* a bilayer of H-MoSTe (Te-Mo-S from the bottom) on H-MoSTe (S-Mo-Te from the bottom) with its upper layer shifted 5/6 of the cell's long diagonal from AbA AcA stacking, sites lettered from the bottom, anions in capitals, AbA BaB is at 1/3: r2SCAN+rVV10 (remark: not checked against measurements) energy relative to AbA BaB stacking 58.07 meV per unit cell, d_int (distance between the layers' facing atomic planes) 4.062 Å
* bilayer of H-WSeTe (Te-W-Se from the bottom) on H-WSeTe (Se-W-Te from the bottom) in AbA CbC stacking, stacking notation starts at the bottom, capitals mark anions: rev-vdW-DF2 (remark: not checked against measurements; sensitive to the choice of valence shells) energy relative to AbA BaB stacking 53.57 meV per unit cell, d_int (distance between the layers' facing atomic planes) 3.757 Å